Calculated properties

AgInIrMg [#216], neutral vacancy on the Ir sublattice, 32-atom cell, from the pure elements | DFT-PBEsol (remark: doubtful) | formation energy 0.10 eV
Cd2HgS5Zn2 [#8] | DFT-r2SCAN | formation energy -0.76 eV per atom
BCa2N [#12], neutral Ca self-interstitial, 24-atom cell | AM05 | density of states within about 0.4 eV of the Fermi level 0.379 states/eV per atom
BrClPb [#62], In-on-Pb substitution, 1 in 8 | DFT-PBEsol | substitution energy 1.27 eV
In5Pt11 [#10], neutral vacancy on the Pt sublattice (site 1 of 7), 32-atom cell | DFT-PBEsol | density of states within about 0.4 eV of the Fermi level 0.440 states/eV per atom
MgRu6V5(001) slab [#71], 12.6 Å film | DFT-r2SCAN | surface energy 2.82 J/m²
F6PdZn(11-20) slab [#148], 10.0 Å film | DFT-HSE06 | ionization energy 10.29 eV
Fe6MoSi4W [#139] | DFT (LDA) | density of states within about 0.4 eV of the Fermi level 0.635 states/eV per atom
B2 nickel monoaluminide [#221] | DFT-HSE06 | density of states within about 0.4 eV of the Fermi level 0.320 states/eV per atom
AlCu5Ni2Pt2(100) slab [#5], 8.4 Å film | r2SCAN+rVV10 (remark: doubtful: it includes the strain energy of another functional's geometry) | surface energy 1.95 J/m²
Ga2NbV2 [#12], neutral vacancy on the vanadium sublattice, 30-atom cell | DFT-PBEsol | density of states within about 0.4 eV of the Fermi level 0.727 states/eV per atom
Y2AuZn7 [P-4m2], neutral Zn-on-Y antisite, 30-atom cell | DFT-HSE06 | density of states within about 0.4 eV of the Fermi level 0.413 states/eV per atom